Q: What does r2SCAN+rVV10 give for H2S adsorbed on bare In0.5Ga0.5As(110) (coverage 0.69 per nm², intact) (remark: the alloy is an ordered stand-in)?
A: The closest bonding distance of adsorbate S to surface Ga is 2.54 Å and the largest adsorption-induced change in S-H bond length is 0.036 Å.